r2SCAN with HSE06's shift gives a-GeTeS (atomic ratio Ge:Te:S = 50:33:17) (remark: a learned potential made the glass; this method failed a lab check: Tauc gap, between like materials) a calculated optical band gap (Tauc) of 0.440 eV.
r2SCAN with HSE06's shift predicts that a-Sn–In–Ge–O (14.8 at.% Sn, 11.3 at.% In, 9.2 at.% Ge and 64.8 at.% O) (remark: a learned potential made the glass) has a calculated optical band gap (Tauc) of 2.43 eV and a n at 633 nm of 2.027.
r2SCAN with HSE06's shift predicts that a-Si–Mg–Y–O–N (29.9 at.% Si, 10.1 at.% Mg, 2.1 at.% Y, 27.2 at.% O and 30.7 at.% N) (remark: a learned potential made the glass) has a calculated optical band gap (Tauc) of 4.98 eV and a n at 633 nm of 1.838.
r2SCAN with HSE06's shift predicts that a-Ti–Al–O (19.5 at.% Ti, 16.6 at.% Al and 63.9 at.% O) (remark: a learned potential made the glass) has a calculated optical band gap (Tauc) of 4.10 eV and a n at 633 nm of 2.139.
r2SCAN with HSE06's shift gives amorphous Si50Mg34Al16 oxide (remark: a learned potential made the glass) a calculated optical band gap (Tauc) of 5.93 eV and a n at 633 nm of 1.576.
r2SCAN with HSE06's shift predicts that amorphous Zr83Hf17 oxide (remark: a learned potential made the glass) has a calculated optical band gap (Tauc) of 5.17 eV and a n at 633 nm of 2.175.
r2SCAN with HSE06's shift predicts that amorphous Si52Zn22Ca16P10 oxide (remark: a learned potential made the glass) has a calculated optical band gap (Tauc) of 5.50 eV and a n at 633 nm of 1.589.
r2SCAN with HSE06's shift gives amorphous Si64Al31Ca5 oxynitride with 12% N (remark: a learned potential made the glass) a calculated optical band gap (Tauc) of 6.13 eV and a n at 633 nm of 1.611.
r2SCAN with HSE06's shift predicts that amorphous Ge59Ba41 oxide (remark: a learned potential made the glass) has a calculated optical band gap (Tauc) of 4.69 eV and a n at 633 nm of 1.764.
r2SCAN with HSE06's shift gives a-Si–Ba–Zr–O (18.8 at.% Si, 12.8 at.% Ba, 6 at.% Zr and 62.4 at.% O) (remark: a learned potential made the glass) a calculated optical band gap (Tauc) of 5.80 eV and a n at 633 nm of 1.712.
r2SCAN with HSE06's shift predicts that amorphous Al42Hf37Zr21 oxide (remark: a learned potential made the glass) has a calculated optical band gap (Tauc) of 5.43 eV and a n at 633 nm of 1.982.
r2SCAN with HSE06's shift predicts that a-Si–Ca–O–N (32.3 at.% Si, 7.6 at.% Ca, 36.1 at.% O and 24.1 at.% N) (remark: a learned potential made the glass) has a calculated optical band gap (Tauc) of 5.05 eV and a n at 633 nm of 1.766.
r2SCAN with HSE06's shift gives a-AsSeS (atomic ratio As:Se:S = 5:80:15) (remark: a learned potential made the glass; this method failed a lab check: Tauc gap, between like materials) a calculated optical band gap (Tauc) of 1.46 eV.
r2SCAN with HSE06's shift gives amorphous Sn55Zn19Si18Al8 oxide (remark: a learned potential made the glass) a calculated optical band gap (Tauc) of 2.86 eV and a n at 633 nm of 1.917.
r2SCAN with HSE06's shift gives a-Al–Ti–Hf–O (26.4 at.% Al, 9.4 at.% Ti, 1.9 at.% Hf and 62.3 at.% O) (remark: a learned potential made the glass) a calculated optical band gap (Tauc) of 4.40 eV and a n at 633 nm of 1.885.
r2SCAN with HSE06's shift gives a-Si–Sr–O–N (30.2 at.% Si, 14.2 at.% Sr, 17.8 at.% O and 37.8 at.% N) (remark: a learned potential made the glass) a calculated optical band gap (Tauc) of 4.34 eV and a n at 633 nm of 1.905.